When tetragonal CsRbOsO4 in I-4 is calculated with LDA (remark: doubtful), the directional harmonic mean hole mass ⟨1/mh*⟩⁻¹ is 9.144 m₀.
We ran r2SCAN on LiAg2SbCl6 in R3 (remark: doubtful) and found that its directional harmonic mean hole mass ⟨1/mh*⟩⁻¹ is 2.232 m₀.
When trigonal Fr2HfCl6 in P-3m1 is calculated with r2SCAN (remark: doubtful), the directional harmonic mean hole mass ⟨1/mh*⟩⁻¹ is 3.266 m₀.
When tetragonal PbCdF4 in P4/mmm (at 20 GPa) is calculated with r2SCAN, the directional harmonic mean hole mass ⟨1/mh*⟩⁻¹ is 2.088 m₀.
We ran TASK on cubic nitrogen dioxide and found that its directional harmonic mean hole mass ⟨1/mh*⟩⁻¹ is 2.494 m₀ and its median energy of optical excitations is 6.228 eV.
When ThSeF2 in Pmmn (on the lattice of ThSF2) is calculated with SCAN, the directional harmonic mean hole mass ⟨1/mh*⟩⁻¹ is 0.516 m₀.
When trigonal Na2SrSe2 in P-3m1 is calculated with WC, the directional harmonic mean hole mass ⟨1/mh*⟩⁻¹ is 1.315 m₀.
We ran r2SCAN+rVV10 on trigonal CaB2F8 in P-3m1 ((0001) in-plane biaxial strain of +1.6%) (remark: doubtful) and found that its directional harmonic mean hole mass ⟨1/mh*⟩⁻¹ is 7.823 m₀.
When tetragonal PbZn4Te5 in I-4m2 is calculated with AM05, the directional harmonic mean hole mass ⟨1/mh*⟩⁻¹ is 0.259 m₀.
When AgBC4N4 in P-43m is calculated with TASK (remark: doubtful), the directional harmonic mean hole mass ⟨1/mh*⟩⁻¹ is 5.424 m₀.
We ran LDA on C2H10BN in P21/c (at 1.5 GPa) (remark: doubtful) and found that its directional harmonic mean hole mass ⟨1/mh*⟩⁻¹ is 2.689 m₀.
We ran LDA+U on orthorhombic Mg3CdO4 in Cmmm (remark: doubtful) and found that its directional harmonic mean hole mass ⟨1/mh*⟩⁻¹ is 1.000 m₀.
We ran LDA on monoclinic Ca5P8 in C2/m ((001) in-plane biaxial strain of +2%) and found that its directional harmonic mean hole mass ⟨1/mh*⟩⁻¹ is 0.669 m₀.
When Au2ZnGeS4 in Pmn21 is calculated with LDA (remark: doubtful), the directional harmonic mean hole mass ⟨1/mh*⟩⁻¹ is 0.837 m₀.
We ran rVV10 on trigonal Ca6SO2Br6 in P-31m (cell parameters taken from Ca6SO2Cl6) and found that its directional harmonic mean hole mass ⟨1/mh*⟩⁻¹ is 0.636 m₀, its GH is 25.14 GPa, its VRH-averaged elastic modulus E is 65.85 GPa, its elastic tensor component C11 is 91.48 GPa and its elastic tensor component C12 is 41.36 GPa.
When rhombohedral NiAg2Mn2O6 in R3 (at 6 GPa) is calculated with PBEsol (remark: doubtful), the directional harmonic mean hole mass ⟨1/mh*⟩⁻¹ is 3.321 m₀.
When CsRbPdSi2 in P3m1 is calculated with r2SCAN, the directional harmonic mean hole mass ⟨1/mh*⟩⁻¹ is 0.607 m₀, the GH is 7.86 GPa, the VRH-averaged elastic modulus E is 20.74 GPa, the elastic tensor component C11 is 18.63 GPa and the elastic tensor component C12 is 10.39 GPa.
When tetragonal Pb4SSe2Te in I-42m is calculated with PBEsol (remark: doubtful), the directional harmonic mean hole mass ⟨1/mh*⟩⁻¹ is 0.533 m₀.
When orthorhombic C5H3I2N in Fmm2 (uniaxially strained by -0.75% along [100]) is calculated with rVV10, the directional harmonic mean hole mass ⟨1/mh*⟩⁻¹ is 0.944 m₀, the ΔE vs. the undeformed cell is 0.050 meV/atom and the uniaxial stress (+ tensile, − compressive) is -0.136 GPa.
We ran r2SCAN on orthorhombic Cd3HgS4 in Amm2 and found that its directional harmonic mean hole mass ⟨1/mh*⟩⁻¹ is 0.316 m₀ and its median energy of optical excitations is 5.585 eV.
We ran r2SCAN on Ba4Zr3Se10 in I4/mmm and found that its directional harmonic mean hole mass ⟨1/mh*⟩⁻¹ is 0.674 m₀.
When W2S3Se in Cm (+2.4% biaxial strain in the (100) plane, other dimensions held) is calculated with r2SCAN+D3(BJ), the directional harmonic mean hole mass ⟨1/mh*⟩⁻¹ is 0.634 m₀, the ΔE vs. the undeformed cell is 18.61 meV/atom and the average in-plane stress (tensile positive) is 6.483 GPa.
We ran PBEsol on SnCd2HgS4 in I-42m and found that its directional harmonic mean hole mass ⟨1/mh*⟩⁻¹ is 1.006 m₀ and its median energy of optical excitations is 4.168 eV.
When triclinic C8H6O4S2W in P-1 (at 3 GPa) is calculated with rev-vdW-DF2, the directional harmonic mean hole mass ⟨1/mh*⟩⁻¹ is 3.483 m₀.
We ran MVS on CaIrO3-type aluminum oxide and found that its directional harmonic mean hole mass ⟨1/mh*⟩⁻¹ is 1.032 m₀.
When tetragonal Pb4MgSeTe4 in I4/mmm is calculated with LDA (remark: doubtful), the directional harmonic mean hole mass ⟨1/mh*⟩⁻¹ is 0.166 m₀.
When triclinic As3SeS2Cl3 in P1 (P1 ordering, 53% unlike pairs) is calculated with HSE06+D3(BJ), the directional harmonic mean hole mass ⟨1/mh*⟩⁻¹ is 1.090 m₀.
We ran r2SCAN on monoclinic Pb2Sn2S3Te in Cm (remark: doubtful) and found that its directional harmonic mean hole mass ⟨1/mh*⟩⁻¹ is 0.140 m₀.
When tetragonal Rb5CuO2Te in P4/mmm is calculated with r2SCAN (remark: doubtful), the directional harmonic mean hole mass ⟨1/mh*⟩⁻¹ is 2.912 m₀.
We ran PBEsol on orthorhombic RbCN in Pmmn and found that its directional harmonic mean hole mass ⟨1/mh*⟩⁻¹ is 3.282 m₀, its GH is 4.34 GPa, its VRH-averaged elastic modulus E is 11.89 GPa, its Poisson's ratio (Hill) is 0.368 and its speed of sound (longitudinal, polycrystalline) is 2.943 km s⁻¹.
We ran LDA on monoclinic Li2Ga2SiS6 in Cc and found that its directional harmonic mean hole mass ⟨1/mh*⟩⁻¹ is 0.901 m₀.
When rhombohedral Al3B4N7 in R3m (+1% strain along [11-20], no Poisson relaxation) is calculated with r2SCAN, the directional harmonic mean hole mass ⟨1/mh*⟩⁻¹ is 0.855 m₀, the ΔE vs. the undeformed cell is 1.027 meV/atom and the uniaxial stress (+ tensile, − compressive) is 4.692 GPa.